We ran LDA on KHF2 (space group I4/mcm) (+2.4% biaxial strain in the (110) plane, other dimensions held) and found that its calculated smallest direct gap is 7.035 eV.